DFT results

Task: estimate the r2SCAN+rVV10 result for Ba₂NiAs₂ (C2/m).
Answer: maximum ρλ over the transport axes 130 ×10⁻¹⁶ Ω m²

Task: estimate the r2SCAN meta-GGA result for Nb₄FeCo (I422).
Answer: maximum ρλ over the transport axes 20.2 ×10⁻¹⁶ Ω m²

Task: estimate the r2SCAN meta-GGA result for Mg₇Ga₂ (P3̄1m).
Answer: maximum ρλ over the transport axes 14.2 ×10⁻¹⁶ Ω m²

Task: estimate the r2SCAN meta-GGA result for GdRh₂B₂C (I4/mmm).
Answer: maximum ρλ over the transport axes 16.5 ×10⁻¹⁶ Ω m² and transport spin polarization 6 %